Calculations on CdHg₃Zn₄Se₈ in P3m1, #156 (-1.6% biaxial strain in the (10-10) plane) with HSE06 yield a computed Eg of 0.7 eV.
With r2SCAN, we obtain for BaScSnF in P4/nmm, #129 a computed Eg of 0.6 eV.